Computed values

At the HSE06 level, the point defect Zr_Ta (site 1 of 2) in Ta3Nb4 [I4/mmm] (1 out of 15) shows a substitution energy of 0.5 eV.
At the HSE06 level, Mo2Al(10-11) surface [P-3m1] (slab thickness = 4.4 Å) (remark: doubtful: it includes the strain energy of another functional's geometry) shows a surface energy γ of 2.6 J/m².
At the LDA level, CsAlSe2 [C2/c] (remark: doubtful: it includes the strain energy of another functional's geometry) shows a formation energy of -1.2 eV atom⁻¹.
At the HSE06 level, TiCrAlC(11-20) surface [P-6m2] (slab thickness = 7.3 Å) shows an electronic density of states near the Fermi level (within about 0.2 eV) of 0.262 states/eV per atom, a spin polarisation in the vicinity of the Fermi level of -31.44 % and a maximum site-projected spin moment of 2.857 μB.